Within r2SCAN, InAs (F-43m) at a substitutional Al doping level of 5.6×10²⁰ cm⁻³ (In-site dopant fraction x = 3.12%) (neutral dopant in a periodic supercell, lattice parameters fixed at undoped r2SCAN+rVV10 values, -43m site symmetry) (remark: not checked against measurements) is found to have a mean NN distance d_NN of Al of 2.486 angstrom, a deviation of the aluminum position from the ideal site of 0.00 angstrom and a mean nearest-neighbour distance at the substitution site in the pristine host of 2.634 angstrom.